## monoclinic Hf2Se3(010) (C2/c), film thickness 16.7 Å
r²SCAN results
vacuum work function: 3.98 eV